Task: estimate the r2SCAN molecular dynamics result for the recoil ejection of Mo from the surface of molybdenum (100) (clean starting surface, added sulfur coverage 5.1 nm⁻²) (kick along the outward normal to the Mo atom, which has 9 Mo-Mo and 2 Mo-S bonds to the surface and lies 1.06 Å below the highest atom, 0.79 nm² cell at 0 K, one trajectory after a recoil of 7.681 eV).
Answer: maximum restoring force F_max on Mo 3.66 eV/Å, upward shift of the molybdenum atom where the force is largest 0.65 Å, polar ejection angle θ as the Mo clears the surface 0 deg, lateral kinetic energy of the Mo atom as it clears the surface 0.00 eV, substrate kinetic energy as the molybdenum atom escapes from the surface 0.68 eV and largest substrate-atom displacement u_max at the instant the emitted Mo gets clear 0.22 Å